Computed values

Ni3AlTe2 (space group P63/mmc) by r²SCAN+rVV10 → bulk elastic modulus 56 GPa
Ta8WRe3Au12 (space group Pm) by r2SCAN meta-GGA → bulk elastic modulus 193 GPa
Sn2Sb (space group P-3m1) by r²SCAN+rVV10 → bulk elastic modulus 55 GPa
NaAsP2S6 (space group P1) by r2SCAN meta-GGA → bulk elastic modulus 12 GPa
GaCrB2O6 (space group R-3) by r2SCAN meta-GGA → bulk elastic modulus 215 GPa
Ag2SiTe3 (space group Cmc2_1) by r²SCAN+rVV10 → bulk elastic modulus 48 GPa
Mo2ScS4Cl3 (space group P312) by r²SCAN+rVV10 → bulk elastic modulus 35 GPa
As2Te2Se (space group P2_1/c) by r²SCAN+rVV10 → bulk elastic modulus 18 GPa
TlGeTe2 (space group I4/mcm) by r²SCAN+rVV10 → bulk elastic modulus 30 GPa
Tb2PS (space group R-3m) by r2SCAN meta-GGA → bulk elastic modulus 95 GPa
VLi4O4F (space group Cc) by r2SCAN meta-GGA → bulk elastic modulus 65 GPa
Sc7B8O3 (space group R-3m) by r2SCAN meta-GGA → bulk elastic modulus 193 GPa
SnInPt4Ir2 (space group P4/mmm) by r2SCAN meta-GGA → bulk elastic modulus 241 GPa
Sn2MoNb4Ti (space group Pm) by r2SCAN meta-GGA → bulk elastic modulus 170 GPa
Co4Ni3Pt (space group P4/mmm) by r2SCAN meta-GGA → bulk elastic modulus 222 GPa
PbZr3 (space group Pm-3m) by r²SCAN+rVV10 → bulk elastic modulus 103 GPa